First-principles data

compound; space group; functional; remark; result
Sr-Co-Zn compound SrCo2Zn9; I4_1/amd; r2SCAN; -; density of states at the Fermi level 0.44 per eV per atom
SrCuP2O7; P2_1/c; r²SCAN+U; -; net spin moment 0.00 μ_B/atom
cesium praseodymium actinium oxide (Cs3PrAc2O6); C2/m; HSE06; 4f levels left out; calculated E_g 3.85 eV
titanium palladium germanide (Ti6Pd5Ge); Cmmm; r2SCAN; -; "occupation n_3d per Ti atom 2.8; centre of gravity of the occupied Ti 3d states with respect to the Fermi energy -1.84 eV; occupation n_4d per Pd atom 9.2; centre of gravity of the occupied Pd 4d states with respect to the Fermi energy -3.84 eV; occupation n_4s per Ge atom 1.5; centre of gravity of the occupied Ge 4s states with respect to the Fermi energy -9.31 eV"
Pa-Ru-Ga compound PaRu3Ga2; P-3m1; r2SCAN; -; "zz component of the Ga electric-field-gradient tensor in its principal axis system -1.66 ×10²¹ V/m²; EFG asymmetry parameter η at the Ga site 0.00; Ga NQCC (absolute value) 6.85 MHz; frequency of the uppermost Ga NQR line 3.43 MHz"
Y-Ni-Ag compound Y2NiAg3; Pmm2; r2SCAN; -; enthalpy of formation -0.22 eV per atom
C4H10Sb; P-1; r²SCAN+rVV10; -; "occupation n_2p per C atom 3.4; VBM-referenced center of mass of the occupied C 2p partial DOS -5.99 eV; occupation n_5s per Sb atom 1.6; VBM-referenced center of mass of the occupied Sb 5s partial DOS -8.53 eV; occupation n_5p per Sb atom 2.9; VBM-referenced center of mass of the occupied Sb 5p partial DOS -2.74 eV"
C6H6B2O4F2; P-1; r²SCAN+rVV10; -; "average atomic basin volume of carbon from Bader analysis 10.2 Å³; average atomic basin volume of hydrogen from Bader analysis 3.1 Å³; average atomic basin volume of boron from Bader analysis 1.9 Å³; average atomic basin volume of oxygen from Bader analysis 16.5 Å³; average atomic basin volume of fluorine from Bader analysis 13.4 Å³"
In-Ga-Bi compound In7Ga2Bi2; C2/m; r2SCAN; -; "In 5s projected DOS at the Fermi level (states/eV per In atom) 0.11; In 5p projected DOS at the Fermi level (states/eV per In atom) 0.27; Ga 4s projected DOS at the Fermi level (states/eV per Ga atom) 0.13; Ga 4p projected DOS at the Fermi level (states/eV per Ga atom) 0.26; Bi 6s projected DOS at the Fermi level (states/eV per Bi atom) 0.036; Bi 6p projected DOS at the Fermi level (states/eV per Bi atom) 0.48"
NaClF2; P6_3/mmc; r2SCAN; -; "zz component of the Na electric-field-gradient tensor in its principal axis system 1.04 ×10²¹ V/m²; EFG asymmetry parameter η at the Na site 0.00; Na NQCC (absolute value) 2.62 MHz; frequency of the uppermost Na NQR line 1.31 MHz; zz component of the Cl electric-field-gradient tensor in its principal axis system 78.1 ×10²¹ V/m²; EFG asymmetry parameter η at the Cl site 0.00"
scandium chromium carbide (Sc2Cr2C3); C2/m; r2SCAN; -; largest magnetic moment from the spin density integrated over an atomic sphere 0.41 μ_B
yttrium aluminum titanium sulfide (Y3AlTiS7); P6_3; r2SCAN; -; "band-gap shift per unit pressure -10.1 meV/GPa; calculated volume deformation potential of the band gap a_V 0.65 eV; calculated dE_g^dir/d ln V 0.61 eV; log-log slope of magnetic moment versus volume 0.06; bulk modulus 64.9 GPa"
scandium zirconium aluminum nitride (Sc2ZrAlN); P4/mmm; r2SCAN; -; "occupation n_2p per N atom 4.2; centre of gravity of the occupied N 2p states with respect to the Fermi energy -4.79 eV"
barium osmium chloride (BaOsCl6); R-3m; r²SCAN+rVV10; -; Os spin moment magnitude (with SOC) 1.02 μ_B
BaBe2(PO4)2; P-3m1; r2SCAN; -; "average Ba Bader charge 1.72 e; average Be Bader charge 1.78 e; average P Bader charge 3.91 e; average O Bader charge -1.64 e"
CsCeS2F; P2_1/m; r²SCAN+rVV10; -; "occupation n_3p per S atom 4.6; VBM-referenced center of mass of the occupied S 3p partial DOS -0.86 eV; occupation n_2p per F atom 5.5; VBM-referenced center of mass of the occupied F 2p partial DOS -3.84 eV"
Sc4PtGa3; P4/mmm; r2SCAN; -; electronic density of states N(E_F) with SO coupling 0.35 per eV per atom
Zr2Cu2Si2AsP; P4mm; r2SCAN; -; "occupation n_4d per Zr atom 3.2; centre of gravity of the occupied Zr 4d states with respect to the Fermi energy -3.12 eV; occupation n_3d per Cu atom 9.7; centre of gravity of the occupied Cu 3d states with respect to the Fermi energy -3.87 eV; occupation n_3p per Si atom 2.8; centre of gravity of the occupied Si 3p states with respect to the Fermi energy -3.80 eV"
Sc4Sb2AsTe; P2/m; r2SCAN; -; "C44 60.1 GPa; C55 60.3 GPa; C66 46.6 GPa; C15 -17.8 GPa; C25 17.2 GPa; C35 -0.5 GPa"
rock-salt cadmium sulfide; -; r2SCAN; -; "C11 137 GPa; C12 55.2 GPa; C44 37.3 GPa"
magnesium tungstate (MgWO4); I4_1/amd; r2SCAN; -; cohesive energy with SOC 5.96 eV per atom
La-Pd-Sn compound La4Pd3Sn; Pmm2; r2SCAN; -; electronic density of states N(E_F) with SO coupling 0.66 per eV per atom
Y3Ru2Ge; P4/mmm; r2SCAN; metallic, and in good metals electrons carry most of the heat; "Pugh's ratio B/G 2.30; longitudinal speed of sound 4.74 km s⁻¹; transverse wave speed c_T 2.49 km s⁻¹; average sound velocity 2.78 km s⁻¹; Debye temperature 303 K; minimum phonon thermal conductivity 0.72 W/(m·K)"
La3Pt8Sb; R3m; r2SCAN; -; "colour parameter L* 78; CIE a* 0.00; CIE b* 0.00; CIELAB chroma C* 0.00"
lanthanum cobalt copper carbide (LaCo3CuC); P6/mmm; r2SCAN; -; net spin moment 0.05 μ_B/atom
rubidium gold fluoride (RbAu2F7); C2/c; r2SCAN; -; "occupation n_4p per Rb atom 6.0; VBM-referenced center of mass of the occupied Rb 4p partial DOS -7.34 eV; occupation n_5d per Au atom 8.6; VBM-referenced center of mass of the occupied Au 5d partial DOS -2.85 eV; occupation n_2p per F atom 5.6; VBM-referenced center of mass of the occupied F 2p partial DOS -2.84 eV"
molybdenum platinum copper nitride (Mo3PtCuN); P2_13; r2SCAN; -; enthalpy of formation -0.34 eV per atom
magnesium gold arsenide (Mg6Au5As); Immm; r2SCAN; -; "imaginary dielectric function ε_2 (interband only) at 0.5 eV 109; imaginary dielectric function ε_2 (interband only) at 0.75 eV 94; imaginary dielectric function ε_2 (interband only) at 1 eV 72; imaginary dielectric function ε_2 (interband only) at 1.25 eV 45; imaginary dielectric function ε_2 (interband only) at 1.5 eV 28; imaginary dielectric function ε_2 (interband only) at 2 eV 16"
Zr3AsN; Cmcm; r2SCAN; -; "zz component of the As electric-field-gradient tensor in its principal axis system -4.69 ×10²¹ V/m²; EFG asymmetry parameter η at the As site 0.17; As NQCC (absolute value) 35.3 MHz; frequency of the uppermost As NQR line 17.7 MHz; zz component of the N electric-field-gradient tensor in its principal axis system -1.71 ×10²¹ V/m²; EFG asymmetry parameter η at the N site 0.81"
V-Co-Ir compound VCoIr6; P4/mmm; r2SCAN; -; ρλ along the worst axis 12.6 ×10⁻¹⁶ Ω m²
Ni-Cu-Al compound NiCu2Al4; I4/mmm; r2SCAN; -; "occupation n_3d per Ni atom 9.0; centre of gravity of the occupied Ni 3d states with respect to the Fermi energy -2.52 eV; occupation n_3d per Cu atom 9.7; centre of gravity of the occupied Cu 3d states with respect to the Fermi energy -4.52 eV; occupation n_3p per Al atom 2.4; centre of gravity of the occupied Al 3p states with respect to the Fermi energy -4.23 eV"
AuSb2H4F16; P-1; r²SCAN+rVV10; -; "average atomic basin volume of gold from Bader analysis 18.6 Å³; average atomic basin volume of antimony from Bader analysis 8.2 Å³; average atomic basin volume of hydrogen from Bader analysis 0.8 Å³; average atomic basin volume of fluorine from Bader analysis 14.7 Å³"